We ran B3LYP-D4/C-PCM with no outer waters on the [Hf(C9H6NO)(OH)(H2O)5]²⁺ complex in water (dodecahedral, singlet, ligand bound by 1 phenolic O and 1 ring N; ligand, in any protonation state: 8-hydroxyquinolinate) and found that its bond distance between Hf and the ligand's phenolic O is 2.075 Å, its Hf–N(ring) distance is 2.377 Å, its Hf–O distance to the hydroxido ligand is 2.002 Å, its shortest Hf–OH2 bond length is 2.253 Å and its longest Hf–water bond distance is 2.369 Å.